First-principles data

Crystal & System & Functional & Remark & log10(k_f/s⁻¹) with zero-point energy correction at 125 °C & log10(k_f/s⁻¹) with zero-point energy correction at 400 °C \\
\hline
N dangling bond (backed by two Si) near the interface of nitrided SiO2 on Si0.75Ge0.25(110) strained to Si & 0.3 Å into the amorphous SiO2 from interface 2, total charge 0, reaction: N-H → bare N + H on a nearby anion & RPBE + transition-state theory with a kT/h prefactor & one path at one site in one model; not checked against measurements & -13.0 & -2.2 \\